Simulation summary

An In atom (bonded to 5 O at 2.07 to 2.21 Å) in amorphous indium gallium zinc oxide with an atomic ratio of In:Ga:Zn = 3:1:2 (pristine structure from quench run 1) was studied in DFT-r2SCAN (remark: such values missed their lab check, which had only other elements; a learned potential made the glass), where its ¹¹⁵In C_Q equals -137 MHz and its quadrupolar asymmetry equals 0.77.

Within ωB97M(2) with measured sublimation enthalpies and rev-vdW-DF2's formation energy of the solid, the reaction Co(Me-amd)2(g) + 2/3 Si3H8(g) → CoSi2(s) + HMe-amd(g) + CH3NCNCH3(g) + 1/2 C2H4(g) + 8/3 H2(g) (HMe-amd: N,N'-dimethylacetamidine, Me-amd: N,N'-dimethylacetamidinate) (remark: the same calculation in ωB97M-V missed its lab check) is found to have an enthalpy of reaction at 298 K of -1.26 eV.

Within DFT (LDA), rutile TiO2 with 1 Be for Ti and 2 interstitial H in 8 formula units (lowest arrangement found, stress-free, space group P1, the ideal rutile cell's axes a ≤ b, single domain at 0 K and fixed strain) (remark: the same calculation in r2SCAN+rVV10 missed its lab check; the rutile cell is partly reconstructed; the cell is polar, so this may be a frozen ferroelectric's response; undoped rutile TiO2 comes out much too soft) is found to have a smallest eigenvalue of the static dielectric tensor of 43.9, a median eigenvalue of the static permittivity tensor ε_s of 51.5 and a largest principal static dielectric constant of 72.5.

the gas-phase dissociative electron attachment e⁻ + HfCl3(NHMe) → HfCl3 + NHMe⁻ was studied in ωB97M-V//ωB97X-D3(BJ) (remark: not checked against measurements), where its thermochemical onset at 0 K equals 4.03 eV.

Within RPBE//rev-vdW-DF2, CF4 adsorbed on Ru(0001) (remark: the same calculation in rev-vdW-DF2 missed its lab check) is found to have a chemisorption or physisorption energy (negative if bound) of 0.08 eV and a formation energy relative to HF(g), CH4(g) and H2(g) of 3.05 eV.

the gas-phase dissociation Mn(MeCp)⁺ → Mn⁺ + MeCp was studied in ωB97M-V//ωB97X-D3(BJ) (remark: not checked against measurements), where its D(0 K) equals 3.13 eV.

the gas-phase reaction Si(NMe2)3(OMe) → Si(NMe2)2(OMe) + NMe2 was studied in r2SCAN-D4//PBE0-D3(BJ) (remark: not checked against measurements), where its bond dissociation enthalpy at 298 K equals 379.7 kJ mol⁻¹.

the W/o-Hf0.5Zr0.5O2/W stack in short circuit ((001)-oriented Pca2_1 film, (110)-oriented metal) (t = 8 cation layers, ordered alloy, ε_xx = ε_yy = +1%, bcc W strained to film, monodomain, abrupt interfaces, P = 0 for cubic fluorite) was studied in r2SCAN+rVV10 (remark: not checked against measurements), where its polarisation perpendicular to the film for its central atomic structure at E = 0, relative to Fm-3m fluorite equals 56.3 μC cm⁻², its D (mid-film) equals 57.1 μC cm⁻², its mid-film ε_⊥ (vs. bulk clamped to the film's in-plane lattice) equals -0.3 % and its mean out-of-plane polar cation–anion off-centring in the bulk material equals 0.28 angstrom.

Within DFT-r2SCAN, an O atom (bonded to 2 In, 1 Ga and 1 Zn; 2.87 Å from the defect) at interstitial H (charge +1; as a hydroxyl; nearest metals Ga at 2.5 Å, Ga at 2.5 Å, In at 2.7 Å, In at 2.7 Å and In at 3.0 Å) in a-InGaZnO4 (cooling rate 3 K/ps) (remark: not checked against measurements; a learned potential made the glass; without the cell's charged background, about 0.2 eV higher per unit of positive charge; with the core hole its sign may differ) is found to have an O 1s binding energy shift in the initial-state approximation, relative to the O mean in the pristine film of 0.51 eV and a defect-induced initial-state shift in the O 1s binding energy of the same atom of 0.03 eV.

The reaction O-H* + RuCpEt(CO)2 → O-RuEt(CO)2* + CpH (RuCpEt(CO)2 = dicarbonyl(cyclopentadienyl)(ethyl)ruthenium) at a full inhibitor layer of acetic acid (bound by AcOH + OH* → C2H3O2* + H2O; 0.7 per nm²) on SiOCH model surface of methylated a-SiO2 (2.8 Si-CH3/nm², 1.4 OH/nm²) (lateral cell area 1.45 nm², under 10 Pa of gas) was studied in transition-state theory on r2SCAN+rVV10 (remark: not checked against measurements; one patch of a glass that a learned potential made; the slab may have a lower form; with estimated vibrations), where its lg(k_des/s⁻¹) for gaseous product desorption, T = 250 °C equals 8.7 and its log10 of the reaction probability per impingement at T = 250 °C equals -19.2.

Within CCSD(T)//ωB97X-D3(BJ), the reaction RuOCl(g) → RuO(g) + Cl(g) (remark: not checked against measurements; some of this molecule's thresholds have a large triples correction; a ground state's spin is unsure) is found to have a BDE at 0 K of 3.61 eV.

Within HSE06 on r2SCAN geometries, an O atom (bonded to 2 Ga and 1 Zn at 1.88 to 2.06 Å) in amorphous indium gallium zinc oxide with an atomic ratio of In:Ga:Zn = 4:2:3 (pristine structure from quench run 6) (remark: such values missed their lab check; a learned potential made the glass) is found to have a ¹⁷O quadrupolar coupling constant C_Q of 3.47 MHz.